First-principles data

When C₁₅H₁₀Cl₃NO₂ in P-1 is calculated with r2SCAN+rVV10, the formation energy per atom is -0.2 eV per atom.

We ran DFT (r2SCAN) on Cu6Au5Si in Immm and found that its ħω_p is 5.99 eV, its rms electron group velocity at EF is 8.51 ×10⁵ m/s, its resistivity–mean free path product (ρλ) is 12.3 ×10⁻¹⁶ Ω m², its lowest Drude plasma frequency is 5.13 eV, its maximum plasma energy ħω_p is 6.46 eV and its resistivity–mean free path product along the best axis is 10.4 ×10⁻¹⁶ Ω m².

When BiICl4 in C2/c is calculated with hybrid DFT (HSE06), the computed electronic band gap is 3.2 eV.

When Sn₃Rh₄As in Pm is calculated with DFT (r2SCAN), the atomic volume is 18 Å3/atom.

We ran DFT (r2SCAN) on Al₃Ni₂Ti₃ in P-62m and found that its average volume of titanium atoms by Bader partitioning is 10.7 Å3, its average volume of nickel atoms by Bader partitioning is 18.7 Å3 and its average volume of aluminum atoms by Bader partitioning is 16.1 Å3.

We ran hybrid DFT (HSE06) on La2CoPtO6 in P21/c and found that its computed electronic band gap is 3.3 eV.

We ran DFT (r2SCAN) on Sr2CuOsO6 in I4/m and found that its average copper spin moment with its induced spin polarisation included is 0.79 Bohr magnetons and its average osmium spin moment with its induced spin polarisation included is 1.78 Bohr magnetons.

When PtCuLa₄Ra₂O₁₀ in Cmmm is calculated with r2SCAN+U, the absolute difference between majority- and minority-spin VBM energies is 0.01 eV and the E_CBM(opposite spin) − E_CBM is 1.09 eV.